Simulation summary

| formula | space group | method | r2SCAN band gap with spin-orbit coupling [eV] |
|---|---|---|---|
| Sn₃SbF₉ | Pbcm | r2SCAN + spin-orbit coupling | 3.88 |
| CaZnF₄ | I4₁/a | r2SCAN + spin-orbit coupling | 6.05 |
| CuAl5Te8 | P-42m | r2SCAN + spin-orbit coupling | 1.16 |
| Sn2SeS | Pmc21 | r2SCAN + spin-orbit coupling | 0.74 |
| Sr₂P₂S₆ | P2₁/c | r2SCAN + spin-orbit coupling | 3.55 |
| Tl₃Y₂BiS₆ | C2/m | r2SCAN + spin-orbit coupling | 0.94 |
| CsLiHfS3 | Cmcm | r2SCAN + spin-orbit coupling | 1.91 |
| Cs₂CaCdI₆ | P-3m1 | r2SCAN + spin-orbit coupling | 2.52 |
| C₆H₄CdN₂O₄S₃ | P2₁2₁2₁ | r2SCAN + spin-orbit coupling | 3.14 |
| Sr₈Bi₅Cl | I-4 | r2SCAN + spin-orbit coupling | 0.46 |
| Cs₃(HPO₄)(H₂PO₄) | Cm | r2SCAN + spin-orbit coupling | 5.53 |
| BaAcF₅ | C2/c | r2SCAN + spin-orbit coupling | 7.33 |
| PbAlIO₆ | P312 | r2SCAN + spin-orbit coupling | 2.42 |
| AgIn(BF4)2 | P-3 | r2SCAN + spin-orbit coupling | 3.94 |
| Rb₅SbO₄F₂ | Amm2 | r2SCAN + spin-orbit coupling | 3.53 |
| NaH₂I | Pmmn | r2SCAN + spin-orbit coupling | 4.50 |